At the HSE06 level, silicon at the cadmium position in zinc-blende CdS (remark: this charge state isn't settled) shows a d_min(Si–S), q = +2 of 2.18 Å and a Δr(Si) from the lattice site, q = +2 of 0.01 Å.